HISS + one-dimensional multiphonon theory with HSE06 coupling gives a zinc-on-gallium substitution paired with a lithium-on-gallium substitution in GaN (total magnetic moment 1 μB for q = -2 and 0 μB for q = -3) (remark: the pair isn't bound at some charges; other routes probably dominate; depends on where the coupling is taken; such values missed their lab check badly, and real capture can be far faster) an electron capture cross section by direct multiphonon emission at 300 K for the defect in charge state -2 of 2.3e-21 cm².